Simulation summary

| crystal | space group | case | functional | result |
|---|---|---|---|---|
| rhombohedral Ca6MgTl | R-3m | -1.5% biaxial strain in the (0001) plane | PBEsol | calculated energy band gap 0.00 eV |
| monoclinic SSeSn | P2/m | - | PBE+D3(BJ) | isotropic shear modulus μ (Hill approximation) 21.19 GPa; Young's modulus (Voigt–Reuss–Hill average) 52.75 GPa |